First-principles data

An O_F center in cubic LiScTl2F6 in Fm-3m (on 1 of 18 sublattice sites) was studied in DFT (PBEsol), where its calculated maximum gap around the Fermi energy equals 3.430 eV and its calculated highest occupied to lowest unoccupied eigenvalue gap equals 0.000 eV.